Simulation summary

DFT-LDA run on YInGeS4 [P21] finished: calculated widest gap near the Fermi level = 1.544 eV, calculated gap between filled and empty levels = 1.544 eV
r2SCAN+rVV10 run on orthorhombic MgSiN2 [Pna2_1], Mo-on-Mg substitution, 1 out of 8 finished: calculated widest gap near the Fermi level = 1.991 eV, calculated gap between filled and empty levels = 0.901 eV; vs experiment: undoped MgSiN2 (Pna21): band gap = 5.6 eV (X-ray emission and absorption)
DD-RSH-CAM run on Mg3Sc2SiO8 [Cm], Cu substituting for Mg (site 1 of 3), 1 in 6 finished: calculated widest gap near the Fermi level = 7.173 eV, calculated gap between filled and empty levels = 7.173 eV, net spin moment of the cell = 1 μB, largest spin moment on one atom = 0.894 μB
HSE06 hybrid DFT run on Ba2SiSe4 [P2_1/m] finished: calculated widest gap near the Fermi level = 3.319 eV, calculated gap between filled and empty levels = 3.319 eV